Calculated properties

[HSE06 on r2SCAN geometries] a-In-Zn-O (cation ratio In:Zn = 2:1), O atom (bonded to 2 In and 2 Zn; 2.81 Å from the defect) at interstitial H (charge -1; as H on metal; nearest metals In at 1.9 Å, In at 1.9 Å, In at 2.5 Å, In at 3.1 Å and In at 3.4 Å) (remark: such values missed their lab check; a learned potential made the glass; the structure isn't a minimum in HSE06; usually not the lowest form at this charge; includes a lasting rearrangement of the glass): quadrupole coupling C_Q of ¹⁷O = -2.69 MHz
[DFT-r2SCAN] niobium(IV) carbide (Fm-3m, cubic), Au at an interstitial site (remark: not checked against measurements; it pushes an atom of C off its site): solution energy (against bulk Au) = 8.62 eV
[r2SCAN on HSE06 geometries] indium gallium zinc oxide (P2/m, monoclinic), Zn-site Li complexed with Zn-site Al, Ga and Zn ordered in rows, charge +1, spin 1/2, about C1 symmetry, nucleus: Ga with 4 O at 1.84 to 1.89 Å, 2.63 Å from the atom with the most spin (remark: the isotropic part lacks core polarization; in a test radical the isotropic part was over 25% off the all-electron value): isotropic ⁶⁹Ga hyperfine coupling a = -41.5 MHz, axial ⁶⁹Ga hyperfine coupling b (A∥ = a + 2b) = -0.68 MHz
[LAK on r2SCAN geometries] amorphous In-Ga-Zn oxide (In:Ga:Zn = 1:3:6), Zn atom (bonded to 4 O; 3.45 Å from the defect) at an O vacancy holding one H (charge -1; as H on metal; the missing O was bonded to 2 Ga and 1 Zn; nearest metals Ga at 1.7 Å, Zn at 1.9 Å, Ga at 2.5 Å, Zn at 3.2 Å and Ga at 3.3 Å) (remark: such values missed their lab check; a learned potential made the glass; it may ionize in a larger cell; metals trap two of the electrons, and in HSE06 such forms are almost never as stable as charge +1): quadrupole coupling C_Q of ⁶⁷Zn = 13.4 MHz
[DFT-r2SCAN] regular As-As bond + O, near the Al2O3/In0.5Ga0.5As(001) interface, As-terminated, distance from interface 1 1.2 Å, within In0.5Ga0.5As, upper (001) face ending in As and adjoining Al2O3 (remark: one site in one model; the passivant doesn't stay bonded at the defect; the defect moves or rebonds away from this site; not checked against measurements): passivation reaction energy (negative if exothermic) exchanging atoms with O2 molecules (Fermi level at mid-gap of In0.5Ga0.5As) = -2.75 eV, passivation reaction energy (negative if exothermic) from H2O, releasing H2 (Fermi level at mid-gap of In0.5Ga0.5As) = -0.26 eV
[DFT-HSE06] an As vacancy near the interface of pseudomorphic Al0.25Ga0.75As on GaAs(001), 5.0 Å into the Al0.25Ga0.75As from interface 1, at a site bonded to 1 Al + 3 Ga (remark: one site in one model; a metastable level; includes a wider rearrangement of the stack; not converged with the cell's size; this method missed its lab check; includes rebonding): vertical level above valence band of GaAs (charge -1 to -2) = 1.58 eV, relaxation energy after the vertical transition (charge -1 to -2) = 0.40 eV, vertical level above valence band of GaAs (charge -2 to -1) = 0.73 eV, relaxation energy after the vertical transition (charge -2 to -1) = 0.46 eV, mass-weighted displacement ΔQ between the charge states (-1/-2) = 11.1 amu^½ Å
[DFT-HSE06] interfacial N dangling bond backed by three Ga, with F added, in SiO2 on the polar faces of Al0.25Ga0.75N, 1.1 Å deep in Al0.25Ga0.75N, interface 2, N-face (000-1) Al0.25Ga0.75N/SiO2 (remark: one site in one model; the passivant doesn't stay bonded at the defect; the defect moves or rebonds away from this site): net spin moment (charge state -1) = 1 μB, length of the F atom's shortest bond, to Ga (charge state -1) = 1.884 Å, intrinsic atomic orbital (IAO) charge of the F atom (charge state -1) = -0.50 e, largest Hirshfeld spin of one atom, on N (charge state -1) = 0.73 μB
[DFT-HSE06] gallium(III) phosphide, H at an interstitial site complexed with P-site N, charge 0, spin 1/2, about C3v symmetry, nucleus: P with 4 Ga at 2.36 Å, 4.32 Å from the atom with the most spin, mean of 3 alike: net spin on the atom (in its Voronoi cell) = -0.001 electrons, net p spin on the atom (in its PAW sphere) = -0.001 electrons
[DFT-r2SCAN] diamond (carbon), H at an interstitial site complexed with a substitutional Be impurity, total spin moment of 1 μB in the 0 charge state and 0 μB in the -1 charge state (remark: the carrier changes its orbital on the way; from an extrapolated curve; such barriers missed their lab check, and real ones can be far lower): classical capture barrier from the configuration-coordinate curves (hole capture at charge -1) = 0.62 eV
[RPBE//rev-vdW-DF2] dissociation of adsorbed Si2Cl6 into 2 adsorbed SiCl3 on the Si-terminated NiSi2(111) surface precovered with 15.6 Ni per nm², 1.15 nm² surface supercell (remark: not checked against measurements): reaction energy (each species adsorbed separately) = -2.15 eV
[DFT-r2SCAN] amorphous In-Zn oxide (In:Zn = 5:1), O atom (bonded to 3 In; 3.05 Å from the defect) at interstitial H (charge -1; as H on metal; nearest metals In at 1.8 Å, In at 2.3 Å, In at 2.4 Å, In at 3.6 Å and In at 3.7 Å) (remark: such values missed their lab check; a learned potential made the glass; usually not the lowest form at this charge; includes a lasting rearrangement of the glass): quadrupole coupling C_Q of ¹⁷O = 4.92 MHz, field-gradient asymmetry η = 0.72
[DFT-r2SCAN] Co interstitial in a-Y2O3, in charge state -1, EF = (E_VBM + E_CBM)/2, averaged over the most favourable site per cell (remark: not checked against measurements; a learned potential made the glass; charge or spin leaves the guest in some cells; the glass settled further in some cells): solution energy (against bulk Co) = 3.27 eV, solution energy (against a free Co atom) = -1.36 eV
[HSE06 on r2SCAN+rVV10 geometries] vacancy-compensated Sr-doped Pca2₁ HfO2, Sr on 6.25% of cation sites and vacancies on 3.12% of O sites, (001) film, equibiaxial strain +2%, one SQS realization (Hf30Sr2O62), lowest unconstrained path found for polarization switching in 32 f.u.: calculated band gap (at the transition state) = 5.49 eV
[PBE0-D4//rev-vdW-DF2] solid Hf(C15H39N4Si3)(NHtBu) (C15H39N4Si3 has SMILES C[Si](C)(C)[N-]CCN(CC[N-][Si](C)(C)C)CC[N-][Si](C)(C)C), molecular crystal, space group Cc, 2 formula units per primitive cell, hypothetical packing copied from the Zr analogue, an ordered model of a disordered crystal (remark: the same calculation in rev-vdW-DF2 missed its lab check on differences between like compounds; melting and decomposition are ignored; this method overstates metal-organics' vapor pressures, on average over tenfold): log10 of the vapor pressure in Pa (25 °C) = -2.3, log10 of the vapor pressure in Pa (150 °C) = 3.5, log10 of the vapor pressure in Pa (200 °C) = 4.9, log10 of the vapor pressure in Pa (250 °C) = 6.1, sublimation temperature at a vapor pressure of 1 Torr = 385 K
[DFT-r2SCAN] Ni3Si (Pm-3m), Cr migration by the interstitial mechanism (remark: not checked against measurements): migration barrier (within the (001) plane) = 1.08 eV, migration barrier (in all three dimensions) = 1.49 eV, solution energy at the highest saddle (against bulk Cr) = 5.31 eV, energy of the true interstitial above the lowest form, where it takes a host atom's site = 0.97 eV, migration barrier as a true interstitial, never resting on a host atom's site = 0.82 eV
[rev-vdW-DF2 on r2SCAN+rVV10 geometries] one H atom on free-standing monolayer h-BN with a 21.8° tilt boundary of pentagons and heptagons, with B-B bonds, the relaxed defect's two sides differ, and one is called the upper (remark: r2SCAN+rVV10 missed the one such barrier measured; partly strain, at r2SCAN+rVV10's lattice constant): energy relative to the free atom (at the transition state for passing through) = 0.05 eV, energy relative to ½ H2 (at the transition state for passing through) = 2.47 eV, energy relative to an adatom on the pristine sheet (at the transition state for passing through) = 0.12 eV
[optB88-vdW//rev-vdW-DF2] CH2OH adsorbed on Ir(111) precovered with 9.7 O per nm², 1.03 nm² cell (remark: the same calculation in rev-vdW-DF2 missed its lab check on clean surfaces; the layer rearranges into a higher form than its reference, and a lower one may exist; the search may have missed a lower arrangement of the layer): formation energy (against CH4(g), H2O(g) and H2(g)) = 1.21 eV, change in adsorption energy from the clean surface (positive if weaker) = 0.48 eV
[RPBE//r2SCAN+rVV10] amorphous SiO2 surface with 4.1 OH groups per square nanometer, reaction O-H* + MgCp2 → O-Mg(C5H5)* + CpH (first ligand exchange), 1.45 nm² surface cell (remark: r2SCAN+rVV10 missed its lab check on barriers; a higher saddle may lie on the way; one patch of a glass that a learned potential made; the reference surface relaxed to a lower form): activation barrier (from the adsorbed state) = 0.09 eV, transition-state energy (relative to the separated reactants) = 0.36 eV, reverse barrier (from the adsorbed products) = 0.68 eV, overall barrier (largest rise from any state to a later one, desorption included) = 0.36 eV
[DFT-r2SCAN] RhAl (Pm-3m), He trapped at a vacancy of Al (remark: not checked against measurements): log10 of the vacancies per host atom needed to trap half of the He (100 °C) = -51.7, log10 of the vacancies per host atom needed to trap half of the He (400 °C) = -28.3, log10 of the vacancies per host atom needed to trap half of the He (800 °C) = -17.5
[rev-vdW-DF2 on r2SCAN+rVV10 geometries] amorphous Si2N2O, reaction Si-O + H2S → Si-SH + H-O of one molecule with one Si-O bond, at one 1.64 Å bond picked as typical, with the attacked Si bonded to 1 O and 3 N, and the leaving O to 2 Si at an angle of 114° to the bond (remark: barely checked against measurements; a learned potential made the glass; probably about 0.2 eV too low, to judge by coupled cluster on molecules; the highest of 2 saddles; the attacked bond doesn't fully break): transition-state energy (relative to the free gas and the empty glass) = 3.46 eV
[ωB97M-V/SMD//B3LYP-D4] first transition state in the aqueous cleavage of the Si-O bond of Si(OH)F2-OH by H3PO4 with H3O⁺, 3 further explicit waters, etchant at 1 mol/L, its parts already together, associative path; at this point: Si-O forms: Si-O Wiberg bond order (bond to the leaving group) = 0.73, intrinsic atomic orbital charge on the central Si = 2.06 e, intrinsic atomic orbital charge on the leaving O = -0.87 e, Si-O Wiberg bond order (forming bond) = 0.10
[G0W0@ωB97X-D3(BJ)//ωB97X-D3(BJ)] gaseous CoBr(CO)3, name: bromotricarbonylcobalt (remark: not checked against measurements; a ground state's spin is unsure): binding energy of occupied level 1 (counted from the highest, with levels of like energy grouped) = 8.8 eV, binding energy of occupied level 2 (counted from the highest, with levels of like energy grouped) = 9.2 eV, binding energy of occupied level 3 (counted from the highest, with levels of like energy grouped) = 9.4 eV, binding energy of occupied level 4 (counted from the highest, with levels of like energy grouped) = 9.5 eV, binding energy of occupied level 5 (counted from the highest, with levels of like energy grouped) = 9.7 eV, binding energy of occupied level 6 (counted from the highest, with levels of like energy grouped) = 10.5 eV
[HSE06 on r2SCAN geometries] a-Ga-Zn-O (cation ratio Ga:Zn = 5:1), O atom (bonded to 2 Ga and 1 Zn; 2.90 Å from the defect) at an O vacancy (charge +2; the missing O was bonded to 3 Ga; nearest metals Ga at 1.9 Å, Ga at 2.6 Å, Ga at 2.8 Å, Ga at 3.0 Å and Ga at 3.0 Å) (remark: such values missed their lab check; a learned potential made the glass; includes a lasting rearrangement of the glass; the sign means little, as η is near 1): quadrupole coupling C_Q of ¹⁷O = 5.40 MHz
[PBEsol on r2SCAN geometries] silver interstitial in amorphous SiBCN with 8% hydrogen, in charge state -1, EF = (E_VBM + E_CBM)/2, averaged over the most favourable site per cell (remark: not checked against measurements; the glass is a bond-switching model; the guest binds to a flaw of the glass in some cells): solution energy (against bulk Ag) = 0.95 eV, solution energy (against a free Ag atom) = -2.13 eV
[DFT-r2SCAN] amorphous In-Ga-Zn-O (In:Ga:Zn = 2:1:3), O atom (bonded to 1 In, 1 Ga and 2 Zn; 3.94 Å from the defect) at interstitial H (charge +1; as a hydroxyl; nearest metals In at 2.4 Å, Zn at 2.4 Å, Zn at 2.5 Å, Zn at 2.6 Å and Zn at 2.7 Å) (remark: not checked against measurements; a learned potential made the glass; without the cell's charged background, about 0.2 eV higher per unit of positive charge; with the core hole its sign may differ): initial-state O 1s binding-energy shift (relative to its element's mean in the defect-free film) = 0.54 eV, initial-state O 1s binding-energy shift (relative to the same atom without the defect) = 0.47 eV
[DFT-r2SCAN] alpha-aluminium oxide (R-3c, rhombohedral), O-site N complexed with O-site C, charge 0, C1 symmetry, atom: the defect's N, with 1 C and 3 Al as neighbours: on-site force constant (stiffest axis, with all other atoms held) = 29.3 eV/Å², on-site force constant (middle axis, with all other atoms held) = 23.5 eV/Å², on-site force constant (softest axis, with all other atoms held) = 15.0 eV/Å²
[r2SCAN+rVV10] clean MgO(100), surface Mg atom (bonded to 5 O, and to I of the adsorbate; level with the adsorbate-free surface's top heavy atom; one of 2 alike) beside intact adsorbed SiH2I2, coverage 0.71 × 10¹⁴ cm⁻²: shortest bond length Mg-O = 2.00 Å, longest bond length Mg-O = 2.27 Å, bond length Mg-I (to the adsorbate) = 3.05 Å
[DFT-r2SCAN] Br segregated at the Σ9 (114)[1-10] symmetric tilt grain boundary in bcc Mo, one impurity atom per 0.84 nm² (remark: not checked against measurements): free-surface segregation energy from a substitutional site in bulk Mo (negative if bound) (solute left where the cleavage finds it) = -5.77 eV
[PBEsol on r2SCAN+rVV10 geometries] a shorted capacitor of polar (Pca21) Hf0.5Zr0.5O2 (001) between CoAl(110) electrodes, 8 cation planes thick, ordered alloy, CsCl-type CoAl strained to fit the film, abrupt single-domain model, polarization counted from cubic fluorite, polarized from bottom to top, with one O vacancy in the outermost layer at the bottom interface, one per 79 Å², neutral cell (remark: not checked against measurements; the electrode is strained by up to 6.9%): vacancy formation energy (relative to O2 at 0 K, uncorrected) = 3.87 eV
[optB88-vdW//rev-vdW-DF2] Al(CH3)2 adsorbed on Al-terminated Al3Ta(110) precovered with 5.7 I per nm², 1.4 nm² surface supercell (remark: the same calculation in rev-vdW-DF2 missed its lab check on clean surfaces; an adsorbed state may be short-lived; it binds differently on the clean surface): change in adsorption energy from the clean surface (positive if weaker) = -0.51 eV
[PBEsol on HSE06 geometries] monoclinic hafnium dioxide, Hf-site Nb complexed with Hf-site Lu, charge +1, spin 1/2, about C1 symmetry, nucleus: Hf with 7 O at 2.03 to 2.29 Å, 2.14 Å from the atom with the most spin (remark: the isotropic part lacks core polarization): isotropic ¹⁷⁷Hf hyperfine coupling a = -12.4 MHz, axial ¹⁷⁷Hf hyperfine coupling b (A∥ = a + 2b) = -0.39 MHz
[DFT-PBEsol] Pca2₁ ZrO2 with 12.5% Ti on the cation sites, (111) film with εxx = εyy = -2% in the film plane, one Zr28Ti4O64 SQS supercell, homogeneous reversal via space group Pbcm, O atoms traversing the cation planes (remark: not checked against measurements): switching barrier = 88.2 meV per formula unit, energy of the reversed state relative to the start, with the dopants left in place = -4.4 meV per formula unit, spontaneous polarization (half the charge switched along c) = 65.6 μC/cm²